Calculated properties

formula; case; theory; remark; NQCC C_Q for ¹⁷O [MHz]
reduced-density amorphous InGaZnO₄ (ρ = 5.53 g cm⁻³); "O atom (bonded to 2 In and 1 Ga; 2.78 Å from the defect) at an O vacancy holding one H (charge -1; as H on metal; the missing O was bonded to 3 In and 1 Ga; nearest metals Zn at 1.4 Å, In at 1.8 Å, In at 2.3 Å, Ga at 3.0 Å and Ga at 3.5 Å)"; HSE06 on r2SCAN geometries; "such values missed their lab check; a learned potential made the glass; metals trap two of the electrons, and in HSE06 such forms are almost never as stable as charge +1; includes a lasting rearrangement of the glass; the sign means little, as η is near 1"; -4.82